Compound & Symmetry & Case & Method & Remark & Result \\
\hline
reaction of F⁻ with the GeH(GeH3)F–H cluster model of Ge that breaks the Ge–H bond in water & - & 3 extra explicit H2O, [etchant] = 1 M, associative pathway & LC-ωPBE-D3(BJ)/SMD//B3LYP-D4 & this method missed its lab check; no saddle was found, so a constrained structure stands in for it; in ωB97M-V/SMD it lies below a neighboring minimum, so is no barrier from that side & first transition-state free energy referenced to the reactants at infinite separation (germanium–fluorine bond formation, 25 °C) 34.2 kJ/mol \\
dissociation of an isolated Si(O)H(OH) molecule into SiH(OH) and O⁻ upon capture of a free electron & - & - & ωB97M-V//ωB97X-D3(BJ) & not checked against measurements & thermochemical reaction threshold ΔE(0 K) 4.74 eV \\
a single Mo adatom on Co(0001) with In in a quarter of its top layer & - & - & r2SCAN+rVV10 & not checked against measurements; the adatom is metastable, as it's lower once it enters or rearranges the surface; the added element's arrangement is assumed & hopping diffusion barrier E_hop along the lowest-barrier direction 1.011 eV; adatom–surface atom exchange barrier, Eex 1.453 eV \\
gaseous IrF4 & - & - & PBE0-D3(BJ) & - & energy of the broken-symmetry doublet relative to the quartet 59.0 kJ/mol \\
monoclinic HfO2 & P21/c, monoclinic & Ru_i, charge -1, spin 1/2, about C1 symmetry, nucleus: Hf with 7 O at 2.11 to 2.29 Å and 1 Ru at 2.72 Å, 2.72 Å from the atom with the most spin & HSE06 & this charge is never the stable one & local spin population from Voronoi analysis -0.019 electrons; integrated d spin density inside the atomic PAW sphere -0.017 electrons \\
a-In–Ga–Zn–O with cation ratio In:Ga:Zn = 2:1:1 & - & In atom (bonded to 5 O at 2.06 to 2.31 Å), quenched, defect-free, sample ID 1 & HSE06 on r2SCAN geometries & such values missed their lab check, which had only other elements; a learned potential made the glass & indium-115 quadrupolar coupling C_Q -169 MHz \\
the gas-phase ligand exchange Ga(C2H5)3 + AlH3 → GaH(C2H5)2 + AlH2(C2H5) & - & - & ωB97X-D3(BJ) & - & reaction entropy ΔSr (298 K, 1 bar) 35.4 J/(mol K); zero-point energy difference (products minus reactants) 2.2 kJ/mol \\
CCCC adsorbed on Mo(110) & - & - & RPBE//rev-vdW-DF2 & the same calculation in rev-vdW-DF2 missed its lab check & reaction energy of formation from gaseous CH4 and gaseous H2 5.38 eV \\
decomposition of surface-bound SiH3F to surface-bound SiH3 and fluorine adatom on W(110) & - & - & rev-vdW-DF2 & this method missed its lab check; it probably has a faster way to split & energy barrier for the surface reaction from the adsorbed initial state 0.64 eV; apparent activation barrier, referenced to the gas-phase reactant -2.08 eV \\
amorphous Ga-Zn oxide (Ga:Zn = 2:1) & - & O atom (bonded to 2 Ga and 2 Zn; 3.15 Å from the defect) at interstitial H (charge +1; as a hydroxyl; nearest metals Ga at 2.4 Å, Zn at 2.5 Å, Zn at 2.5 Å, Ga at 2.7 Å and Ga at 2.8 Å) & r²SCAN & not checked against measurements; a learned potential made the glass; without the cell's charged background, about 0.2 eV higher per unit of positive charge; with the core hole its sign may differ & initial-state O 1s binding energy relative to the average for oxygen in the defect-free film 0.43 eV; initial-state O 1s core-level binding energy shift relative to the same atom in the defect-free structure 0.32 eV \\
clean, unfunctionalized surface of amorphous Al2O3 & - & RuO4 adsorbed, 1.11 nm² of surface per supercell & transition-state theory on HSE06-D3(BJ)//r2SCAN+rVV10 & not checked against measurements; one patch of a glass that a learned potential made & Arrhenius Ea for molecular desorption at 250 °C 1.32 eV; common logarithm of k_des in s⁻¹ for the molecularly adsorbed species leaving intact at 150 °C 1.8; common logarithm of k_des in s⁻¹ for the molecularly adsorbed species leaving intact at 250 °C 4.8; common logarithm of k_des in s⁻¹ for the molecularly adsorbed species leaving intact at 350 °C 6.8; common logarithm of k_des in s⁻¹ for the molecularly adsorbed species leaving intact at 450 °C 8.3 \\
2H-AlN & - & Ga_Al, q = 0 & r²SCAN & - & mean Bader charge on 3 N atoms at 1.9 Å from the defect centre -2.21 e; net Bader charge of one nitrogen atom located 2.0 Å from the centre of the defect -2.22 e; mean Bader charge on 11 Al atoms at 3.1 Å from the defect centre 2.41 e; net Bader charge of one nitrogen atom located 3.1 Å from the centre of the defect -2.41 e \\